DFT results

Within HSE, Hg4STe2Se (space group Cm) (remark: doubtful: it includes the strain energy of another functional's geometry) is found to have a mixing enthalpy with respect to Cm Hg4SSe3 and Cm Hg4STe3 of 6.619 meV atom⁻¹.